| formula | symmetry | system | functional | remark | result |
|---|---|---|---|---|---|
| IrO2 | No. 136 | C interstitial (C_i), lowest-energy site, C referenced to CH4 with H2 as by-product | PBEsol on rescaled r2SCAN geometries | not checked against measurements | dissolution energy neglecting zero-point vibrations 5.10 eV; heat of solution with the ZPE correction calculated in r2SCAN 4.60 eV |
| AlRu | No. 221 | Sc substitutional on Al (Sc_Al) | RPBE on r2SCAN geometries | not checked against measurements | defect formation energy of dissolved Sc, chemical potentials fixed by bulk Sc and bulk Al 0.37 eV |
| TaC | No. 225 | La substitutional on Ta (La_Ta), chemical potentials bounded by the elemental phases or spontaneous vacancy formation, competing compounds not considered | DFT-r2SCAN | not checked against measurements | defect formation energy of dissolved La, Ta-rich chemical potentials, bulk La reference 3.34 eV; defect formation energy of dissolved La, C-rich chemical potentials, bulk La reference 2.71 eV |
| ZrSi2 | No. 63 | Au substitutional on Zr (Au_Zr) | RPBE on r2SCAN geometries | not checked against measurements | defect formation energy of dissolved Au, chemical potentials fixed by bulk Au and bulk Zr 3.80 eV |
| Ta2C | No. 164 | B interstitial (B_i), lowest-energy site, B referenced to B2H6 with H2 as by-product | PBEsol on rescaled r2SCAN geometries | not checked against measurements | dissolution energy neglecting zero-point vibrations -0.03 eV; heat of solution with the ZPE correction calculated in r2SCAN -0.34 eV |
| NbSi2 | P6222 | Fe on Si's site | RPBE on r2SCAN geometries | not checked against measurements | defect formation energy of dissolved Fe, chemical potentials fixed by bulk Fe and bulk Si 1.41 eV |
| AlTa2C | No. 194 | Ge substitutional on Al (Ge_Al) | DFT-r2SCAN | not checked against measurements | defect formation energy of dissolved Ge, chemical potentials fixed by bulk Ge and bulk Al 0.47 eV |
| HfN | No. 225 | chlorine trapped by the hafnium vacancy, Cl adjacent to 6 N and 4 Hf, including the cost of creating the Hf vacancy, relative to gas-phase Cl2 and pure hafnium | DFT-r2SCAN | not checked against measurements | dissolution energy neglecting zero-point vibrations 4.75 eV; ZPE-corrected solution energy 4.79 eV |
| extra Au atom in organosilicate low-k glass (SiCOH) with one methyl group bonded to each Si | - | in the 0 charge state, mean over the most stable site of each cell | DFT-r2SCAN | not checked against measurements; the glass is a bond-switching model | formation energy in the Au-rich limit (bulk Au reference) 2.81 eV; solution energy with a gas-phase Au atom as reference -0.62 eV |
| MoSi2 | No. 139 | Co substitutional on Si (Co_Si), chemical potentials bounded by the elemental phases or spontaneous vacancy formation, competing compounds not considered | DFT-r2SCAN | not checked against measurements; may not be converged with the cell's size | defect formation energy of dissolved Co, Mo-rich chemical potentials, bulk Co reference 1.25 eV; defect formation energy of dissolved Co, Si-rich chemical potentials, bulk Co reference 1.96 eV |
| Pd2Si | No. 189 | Be interstitial (Be_i) | PBEsol on r2SCAN geometries | not checked against measurements | Be defect formation energy (reference: elemental bulk Be) -0.09 eV |
| Al3Ru2 | No. 139 | Au substitutional on Al (Au_Al), energetically preferred site among the inequivalent ones | RPBE on r2SCAN geometries | not checked against measurements | defect formation energy of dissolved Au, chemical potentials fixed by bulk Au and bulk Al 2.07 eV |